- Lu₂SSe₂ [Immm], +2% uniaxial strain along [001]: GGA-PBEsol electron effective mass m* 0.34 m0
- NbMoSi2C4 [P3m1], P3m1 order with 40% unlike pairs: r2SCAN+rVV10 DOS near EF (about ±0.4 eV) 0.438 states/eV per atom